DFT results

compound & theory & Se-Si internuclear distance to the outgoing ligand in the undissociated reactant [Å] & Wiberg-Mayer bond order to the leaving group (total) & relaxed force constant (1/compliance constant) of the scissile bond [N/m] & net Bader charge on the leaving group in the reactant [e] & ΔE_elec for dissociation into unrelaxed fragments [kJ mol⁻¹] \\
\hline
gas-phase reaction Se(SiH3)2 → Se(SiH3) + SiH3 & PBE0-D3(BJ) & 2.276 & 1.00 & 202 & 0.62 & 335 \\
gas-phase reaction SeMe(SiMe3) → SeMe + SiMe3 & PBE0-D3(BJ) & 2.287 & 0.94 & 193 & 0.65 & 343 \\
the gas-phase reaction Se(SiH3)Cl → SeCl + SiH3 & PBE0-D3(BJ) & 2.283 & 0.98 & 195 & 0.64 & 309 \\